Crystal	Space group	Theory	Result
Mg4PdSn	I422, no. 97	rMS-RPBEl	density of electronic states g(E) within roughly 0.2 eV on either side of the Fermi level 0.418 states/eV per atom
B5P3AsSb	R3m, no. 160	r2SCAN+SOC	computed band-gap energy 0.28 eV